DFT results

According to MACE-MPA-0 (machine-learned potential), a neutral B vacancy (V_B) (site 1 of 2) in B₄CrFe [No. 187] (24-atom simulation cell, with respect to the elemental phases) has a formation energy of 2.04 eV.
According to DFT-PBE, YGa2AlN4 [Cmm2] has a density of 4.998 g/cm³, a mean distance to the nearest neighbour of 1.976 Å, a lattice constant a of 6.753 Å, a lattice constant b of 13.26 Å, a lattice constant c of 4.621 Å and a mean distance from Y to its 4 nearest neighbours of 2.214 Å.
At the DFT-PBE level, the (110) surface of rock-salt CsCl [Fm-3m] (17.5 Å film) shows an ionization potential of 5.46 eV. In experiments on CsCl (Pm-3m), the ionisation energy is 7.71 eV (photoelectric threshold).
At the PET-OMat-S (machine-learned potential) level, BaPb(100) [No. 63] (film thickness 7.9 Å) shows a surface energy of 0.49 J/m².
At the DFT-PBEsol level, Pb₂SSe₂Sn₂Te [No. 47] shows a formation energy of -0.43 eV per atom.
According to r²SCAN+rVV10, the (110) surface of NiRu [P4/mmm] (10.9 Å film) has a density of states within about 0.2 eV of the Fermi level of 1.397 states/eV per atom.
At the DFT-r2SCAN level, the (010) surface of CaC2-II [C2/c] (4.1 Å film) shows an electron affinity of 2.33 eV.
According to HSE06@PBE, AlBN₂ [No. 8] has a theoretical band gap of 4.29 eV.